Q: What does r²SCAN+U+rVV10 give for C$_6$H$_{12}$MnO$_{14}$P$_2$ (P-1, no. 2)?
A: The bulk modulus B is 24 GPa.

Q: What does r²SCAN give for CuPt$_2$Sc (P4/mmm, no. 123) (remark: metallic, and in good metals electrons carry most of the heat)?
A: The bulk-to-shear modulus ratio is 2.39, the longitudinal wave velocity is 4.59 km/s, the shear sound velocity is 2.38 km/s, the mean sound speed is 2.66 km/s, the Debye temperature θ$_D$ is 321 K and the minimum phonon thermal conductivity is 0.85 W/(m K).